Simulation summary

crystal & case & method & remark & result \\
\hline
clean m-HfO2(001) & C atom (in C4H10Al; bonded to 2 H, C and Al, and to Hf of the surface) of reacted AlEt3 (split into C4H10Al (on Hf and O) and C2H5 (on Hf)), coverage 0.95 per nm² & r2SCAN ΔSCF on r2SCAN+rVV10 geometries & not checked against measurements; the surface is metastable, as it has a lower form; other products may be lower & C 1s core-level shift vs. C bonded to 2 H, C and Al in gas-phase Al(C2H5)3 -0.51 eV; initial-state core-level binding-energy shift of C 1s relative to C bonded to 2 H, C and Al in TEAl gas 0.79 eV; final-state relaxation contribution to the C 1s XPS shift relative to C bonded to 2 H, C and Al in the gas-phase AlEt3 molecule -1.30 eV \\
α-cristobalite SiO2(101) with 4.9 single silanols per nm² & C atom (in C16H36MgN4; bonded to 3 H and C; C-C 1.52 Å; one of 8 alike) of reacted bis(N,N'-diisopropylacetamidinato)magnesium (turned into C16H36MgN4 (with H2 from the slab, on O)), coverage 0.61 per nm² & PBEsol ΔSCF on r2SCAN+rVV10 geometries & not checked against measurements; other products may be lower & core-level C 1s binding-energy shift (relative to C bonded to 3 H and C in gaseous Mg(iPr-amd)2, a mean over 8 such atoms) 0.47 eV \\
bare Si(111), with adatoms and rest atoms (2×2) & C atom (in CH3; bonded to 3 H, and to Si of the surface) of reacted GaMe3 (split into C2H6Ga (on Si) and CH3 (on Si)), coverage 0.65 per nm² & PBEsol ΔSCF on r2SCAN+rVV10 geometries & not checked against measurements; the real surface's full reconstruction is left out; other products may be lower & ΔEB(C 1s) relative to gas-phase TMGa (C bound to 3 H and Ga) -0.75 eV \\